First-principles data

With r²SCAN, we obtain for a Ga atom (bonded to 5 O at 1.83 to 2.03 Å) in non-crystalline InGaZnO4 formed by cooling at 270 kelvin per picosecond (defect-free quenched configuration #1) (remark: such values missed their lab check; a learned potential made the glass) a ⁷¹Ga NMR quadrupolar coupling parameter C_Q of -9.6 MHz and an electric-field-gradient (EFG) asymmetry η of 0.16.